Crystal & System & Theory & Hirshfeld charge of the yttrium atom [e] & Hirshfeld q$_{min}$(Cl) [e] & Most positive Cl net atomic charge by Hirshfeld partitioning [e] & Hirshfeld spin on Y & Hirshfeld spin on each Cl \\
\hline
gaseous YCl2(NEt2)⁻ & doublet, rearranged, anion of: dichloro(diethylamido)yttrium & ωB97X-D3(BJ) & 0.18 & -0.40 & -0.39 & 0.90 & 0.02 \\